Simulation summary

We ran DFT (PBEsol) on Ti3BC3 (#123) and found that its mean density of states in a window of roughly ±0.2 eV centred on EF is 0.256 states/eV per atom, its Hill-averaged shear modulus GH is 160.4 GPa, its VRH-averaged elastic modulus E is 391.0 GPa, its C11 is 445.6 GPa, its C12 is 150.6 GPa and its C13 is 77.66 GPa. We ran DFT (LDA) on WNi6In intermetallic (#123) and found that its mean density of states in a window of roughly ±0.2 eV centred on EF is 0.815 states/eV per atom. When Y4Pt3Pd intermetallic (#123) is calculated with hybrid DFT (HSE06), the mean density of states in a window of roughly ±0.2 eV centred on EF is 0.477 states/eV per atom, the Hill-averaged shear modulus GH is 37.29 GPa, the VRH-averaged elastic modulus E is 100.6 GPa, the C11 is 159.9 GPa, the C12 is 88.11 GPa and the C13 is 88.14 GPa. We ran MS-B86bl on the niobium hafnium tantalum carbide NbHfTaC3 (#44) (on the lattice of VHfTaC3) and found that its mean density of states in a window of roughly ±0.2 eV centred on EF is 0.268 states/eV per atom. When NiAs-type SnCu is calculated with DFT (PBEsol), the mean density of states in a window of roughly ±0.2 eV centred on EF is 0.312 states/eV per atom, the mean Fermi velocity ⟨vF⟩ is 11.32 10⁵ m/s, the directionally averaged bare plasma frequency is 8.242 eV, the Drude plasma frequency for light polarized in the basal plane is 8.555 eV, the Drude plasma frequency for light polarized along c is 7.579 eV and the direction-averaged resistivity scaling figure of merit (ρ0λ) is 8.923 10⁻¹⁶ Ω m². When the zinc palladium arsenide ZnPd5As (#123) is calculated with DFT (PBEsol), the mean density of states in a window of roughly ±0.2 eV centred on EF is 0.430 states/eV per atom, the Hill-averaged shear modulus GH is 61.32 GPa, the VRH-averaged elastic modulus E is 164.8 GPa, the C11 is 235.8 GPa, the C12 is 143.7 GPa and the C13 is 149.2 GPa. When Sc3Pd2Zn3 intermetallic (#189) is calculated with r2SCAN+SOC, the mean density of states in a window of roughly ±0.2 eV centred on EF is 0.593 states/eV per atom. We ran DFT (PBEsol) on RhZnCu4 intermetallic (#216) and found that its mean density of states in a window of roughly ±0.2 eV centred on EF is 0.453 states/eV per atom, its Hill-averaged shear modulus GH is 56.34 GPa, its VRH-averaged elastic modulus E is 152.2 GPa, its C11 is 232.4 GPa, its C12 is 139.1 GPa and its C44 is 63.92 GPa. We ran hybrid DFT (HSE06) on Y3CuAl3Sn2 intermetallic (#189) and found that its mean density of states in a window of roughly ±0.2 eV centred on EF is 0.368 states/eV per atom. We ran hybrid DFT (HSE06) on AgCuIn (I4mm) (-3% biaxial strain in the (100) plane) and found that its mean density of states in a window of roughly ±0.2 eV centred on EF is 0.216 states/eV per atom, its mean Fermi velocity ⟨vF⟩ is 13.29 10⁵ m/s, its energy relative to the unstrained structure is 7.634 meV/atom and its mean in-plane stress σ∥ (positive = tensile) is -1.977 GPa. When CaPdPtGa2 intermetallic (#119) is calculated with hybrid DFT (HSE06), the mean density of states in a window of roughly ±0.2 eV centred on EF is 0.392 states/eV per atom. We ran DFT (PBEsol) on TiRu2AgAl2 intermetallic (#65) and found that its mean density of states in a window of roughly ±0.2 eV centred on EF is 0.541 states/eV per atom, its directionally averaged bare plasma frequency is 4.253 eV and its direction-averaged resistivity scaling figure of merit (ρ0λ) is 12.19 10⁻¹⁶ Ω m². When TiNb2Mo (F-43m) is calculated with hybrid DFT (HSE06), the mean density of states in a window of roughly ±0.2 eV centred on EF is 1.221 states/eV per atom and the mean Fermi velocity ⟨vF⟩ is 5.469 10⁵ m/s. We ran hybrid DFT (HSE06) on Zn2PS4 (#121) and found that its mean density of states in a window of roughly ±0.2 eV centred on EF is 0.415 states/eV per atom. We ran AM05 on ordered ScGa0.5Al1.5 (#25) and found that its mean density of states in a window of roughly ±0.2 eV centred on EF is 0.384 states/eV per atom. When Hf8CN (#225) (on the lattice of Ti8CN) is calculated with DFT (r2SCAN), the mean density of states in a window of roughly ±0.2 eV centred on EF is 0.690 states/eV per atom.